Within HSE06, the (11-20) surface of RbScGeBr6 (P312) (7.0 Å film) is found to have a calculated minimum direct band gap of 4.024 eV.
a (11-20)-oriented Hf3O surface (P6_322, hexagonal) (slab thickness = 5.5 Å) was studied in r2SCAN, where its DOS near EF (about ±0.2 eV) equals 0.844 states/eV per atom.
Within HSE06, a neutral Cu vacancy (site 5 of 5) in LaCu10In (Pmmm) (24-atom cell, from the pure elements) (remark: doubtful: it includes the strain energy of another functional's geometry) is found to have an E_f of 0.9 eV.
A sheet of AgInP2Se6 (P-31c) (4 layers) was studied in mBEEF, where its electron affinity equals 4.7 eV.